compound  symmetry  case  experimental value  method  result
AlBN₂  Pmc2₁  neutral N vacancy defect (next to 2 Al and 2 B), 64-atom host supercell  -  HSE06@PBE  calculated width of the largest electronic gap close to E_F 1.983 eV; calculated occupied-unoccupied gap 1.176 eV; net spin magnetic moment per cell 1 μ_B; maximum site-projected spin moment 0.049 μ_B
Al₂Na₂K₄As₃P  P1  neutral antisite As on the Al sublattice, 24-atom host supercell  -  DFT (PBE)  calculated width of the largest electronic gap close to E_F 0.707 eV; calculated occupied-unoccupied gap 0.707 eV
ZnMg₂O₃  P3̄m1  Ga dopant on a Zn site, site fraction 1/4  -  DFT (PBEsol)  calculated width of the largest electronic gap close to E_F 2.552 eV; calculated occupied-unoccupied gap 0.000 eV
GeSi4  Cm  neutral Cu interstitial, 30-atom cell  Si0.8Ge0.2 (alloy, amorphous): optical gap = 1.62 eV (film, hydrogenated (a-Si1-xGex:H), glow discharge)  DFT (PBE)  calculated width of the largest electronic gap close to E_F 0.336 eV; calculated occupied-unoccupied gap 0.000 eV